First-principles data

Crystal; Symmetry; Case; Theory; Remark; Surface energy σ [J m⁻²]
LaIrAuGa2; P4/nmm, tetragonal; (100) surface plane, 8.6 Å thick film; r²SCAN; -; 1.11
HNiOCl; P63mc, hexagonal; (11-20) surface plane, 5.0 Å thick film; HISS; doubtful: it includes the strain energy of another functional's geometry; 0.47
ordered In0.2Al0.8Sb; I-4m2, tetragonal; (100) surface plane, 4.4 Å thick film; HISS+SOC; doubtful: it includes the strain energy of another functional's geometry; 0.53
CrIr2Zn; P4/mmm, tetragonal; (110) surface plane, 7.7 Å thick film; vdW-DF-cx; doubtful: it includes the strain energy of another functional's geometry; 3.19